First-principles data

Within rVV10, trigonal Ga4Al4Se7S (P3m1, trigonal) (at a pressure of 1.5 GPa) is found to have an average volume per atom of 24.2 A^3/atom.
Y5Cu4Ga (P4/mmm) (+2.4% uniaxial strain along [001]) was studied in DFT-PBEsol, where its calculated Eg equals 0.00 eV.
Within r2SCAN+rVV10, trigonal Sn4Zn4S7Se (P3m1, trigonal) (fixed Pb4Zn4S7Se cell) is found to have an average nearest-neighbor distance of 2.480 angstrom and a mean distance between the tin site and the 3 closest atoms of 2.665 angstrom.
monoclinic AgCl4 (C2/m, monoclinic) was studied in rev-vdW-DF2, where its calculated Eg equals 0.00 eV.
orthorhombic Pd3Co2 (Cmmm, orthorhombic) was studied in DFT-r2SCAN, where its net spin moment equals 1.01 Bohr magnetons per atom.
AgCd2GaS4 (Pmn21) (-2.4% uniaxial strain along [001]) was studied in DFT-PBEsol, where its reciprocal of the direction-averaged inverse hole effective mass equals 0.380 m0, its energy difference ΔE with respect to the unstrained lattice equals 3.283 meV atom⁻¹ and its stress along the uniaxial loading direction (positive for tension) equals -1.777 GPa.
Within DFT-PBEsol, monoclinic Co6NiPd (Pm, monoclinic) (ordering with Pm symmetry, 56% of pairs unlike) is found to have an average DOS within approximately ±0.4 eV of the Fermi level of 0.990 states/eV per atom, a near-EF spin polarization of -60.01 %, a max. atomic spin moment ms of 1.744 μ_B and an energy relative to the ordered Pmm2 structure of -1.157 meV atom⁻¹.
Pb5HgS6 (C2/m) (+1.6% biaxial strain in the (001) plane) was studied in DFT-HSE06, where its calculated Eg equals 1.07 eV.
Within r2SCAN+D4, Cu2Sb2O2SSe (P4mm) is found to have a reciprocal of the direction-averaged inverse hole effective mass of 0.384 m0.
Within AM05, orthorhombic VCrB4 (Pmma, orthorhombic) is found to have a net spin moment of 0.20 Bohr magnetons per atom.
Within DFT (LDA), monoclinic Sc2CoSnGe (C2/m, monoclinic) is found to have an average DOS within approximately ±0.2 eV of the Fermi level of 0.632 states/eV per atom.
Within DFT-HSE06, trigonal Ca3Sc3Si2TaO14 (P321, trigonal) is found to have a calculated Eg of 6.18 eV.